DFT results

With PET-OMAD-S (machine-learned potential), we obtain for AuSnAs (P3m1) a ΔE_f of -0.03 eV atom⁻¹.
Calculations on WTi3C4 (No. 38) with TM yield a ΔE_f of -0.06 eV atom⁻¹.
Calculations on Rh5Ni (No. 123) with SevenNet-0 (machine-learned potential) yield a ΔE_f of 0.05 eV atom⁻¹.
Calculations on In2TiF6 (No. 12) with DFT-LDA (remark: doubtful: it includes the strain energy of another functional's geometry) yield a ΔE_f of -2.80 eV atom⁻¹.
Calculations on Mg2CdSe2Te (No. 36) with DFT-LDA (remark: doubtful: the cell isn't fully relaxed) yield a ΔE_f of -0.86 eV atom⁻¹.
With r²SCAN, we obtain for LiCa2NS (No. 123) a ΔE_f of -1.43 eV atom⁻¹.
Calculations on Fe6Ga2C (No. 123) with GGA-PBEsol yield a ΔE_f of -0.14 eV atom⁻¹.
Calculations on Ba2CoZnO2Se2 (No. 156) with GGA-PBEsol (remark: not the ground state) yield a ΔE_f of -1.59 eV atom⁻¹.
With DFT-LDA, we obtain for Y2Pt3Cu (R-3m) a ΔE_f of -0.99 eV atom⁻¹.
Calculations on SrSn5 (No. 191) with DFT-LDA yield a ΔE_f of -0.34 eV atom⁻¹.
With GGA-PBEsol, we obtain for Cs2GaF5 (P4/mmm) a ΔE_f of -2.82 eV atom⁻¹.
Calculations on Ir3PtSn8 (No. 221) with HSE yield a ΔE_f of -0.44 eV atom⁻¹.
Calculations on K2Mg2AsBi (No. 99) with HSE yield a ΔE_f of -0.66 eV atom⁻¹.
Calculations on W2B3 (No. 44) with r2SCAN-L yield a ΔE_f of -0.26 eV atom⁻¹.
Calculations on RbZnCdBO3Cl2 (No. 146) with r²SCAN yield a ΔE_f of -1.96 eV atom⁻¹.
Calculations on Nb3Mo3SnGe (No. 146) with r2SCAN+SOC yield a ΔE_f of -0.23 eV atom⁻¹.